Computed values

According to r2SCAN on HSE06 geometries, the W-Sc pair (W$_{Hf}$–Sc$_{Hf}$) in HZO (Pc) (polar orthorhombic phase, Hf and Zr in alternate (001) planes, charge 0, spin 1/2, about C1 symmetry, nucleus: Sc with 7 O at 2.06 to 2.49 Å, part of the defect, 3.57 Å from the atom with the most spin) (remark: not checked against measurements) has a ⁴⁵Sc quadrupolar coupling constant C$_Q$ of -15.7 MHz.

According to DD-PBE0 on HSE06 geometries, the F-Sc pair (F$_{i}$–Sc$_{Ga}$) in gallium nitride (charge 0, spin 1/2, about Cs symmetry, nucleus: Sc with 1 F at 1.94 Å and 4 N at 2.04 to 2.46 Å, part of the defect, 3.12 Å from the atom with the most spin) (remark: not checked against measurements; this charge is never the stable one) has a ⁴⁵Sc quadrupolar coupling constant C$_Q$ of -51.4 MHz.

According to PBEsol on HSE06 geometries, the Sc-N pair (Sc$_{Zr}$–N$_{O}$) in monoclinic zirconium dioxide (charge +1, spin 1/2, on the O site with 3 Zr at a mean 2.09 Å, about C1 symmetry, nucleus: Sc with 6 O at 2.06 to 2.27 Å and 1 N at 2.13 Å, part of the defect, 2.13 Å from the atom with the most spin) (remark: not checked against measurements) has a ⁴⁵Sc quadrupolar coupling constant C$_Q$ of 22.0 MHz.

According to PBEsol on HSE06 geometries, the vacancy-Sc pair (V$_{Mg}$–Sc$_{Mg}$) in magnesium oxide (charge +2, spin 3/2, about C2v symmetry, nucleus: Sc with 6 O at 2.05 to 2.17 Å, part of the defect, 3.57 Å from the atom with the most spin) (remark: not checked against measurements) has a ⁴⁵Sc quadrupolar coupling constant C$_Q$ of 6.58 MHz.

At the PBEsol on HSE06 geometries level, the vacancy-Sc pair (V$_{Al}$–Sc$_{Al}$) in aluminum nitride (charge -1, spin 1, about Cs symmetry, nucleus: Sc with 5 N at 1.96 to 2.73 Å, part of the defect, 4.32 Å from the atom with the most spin) (remark: not checked against measurements) shows a ⁴⁵Sc quadrupolar coupling constant C$_Q$ of -28.8 MHz.